{"compound": "H3O⁺-mediated Al–N bond hydrolysis in AlCl2(H2O)–NH2 (AlN cluster model) in aqueous solution", "system": "reactants plus 3 explicit H2O, etchant conc. 1 M, hydrolysis route", "method": "DLPNO-CCSD(T)/CBS//B3LYP-D4 plus ωB97M-V/SMD solvation", "remark": "this method missed its lab check; the change with temperature is unreliable; the metal has fewer neighbors than in many solids, so may react far more easily than its film; the metal may hold too few waters; ωB97M-V's barriers on metals are below measured ones", "decadic logarithm of the Eyring–Polanyi rate per bond in s⁻¹ at 80 °C with etchant at 1 mol dm⁻³": 4.0, "decadic logarithm of the Eyring–Polanyi rate per bond in s⁻¹ at 160 °C with etchant at 1 mol dm⁻³": 4.9}